Calculations on LiSrPbReO₆ (space group R3) (gap: HSE06, wavelength: 288, period: 116, width: 35, height: 174) with r2SCAN with the gap of HSE06, with independent particles yield a film's refractive index n at 288 nm of 2.80 and a film's extinction coefficient k at 288 nm of 1.77.